Simulation summary

Q: What does r2SCAN+rVV10 give for K3Os(SO2)(CN)4·H2O in P-1?
A: The modulus of rigidity is 12.9 GPa, the Young's modulus E is 34.0 GPa, the Poisson's ratio σ is 0.32, the density is 3.00 g cm⁻³, the bulk modulus B is 30.5 GPa and the universal anisotropy index A^U is 0.40.

Q: What does r2SCAN give for KBiP2S6 in P21?
A: The stiffness coefficient c46 is 1.6 GPa.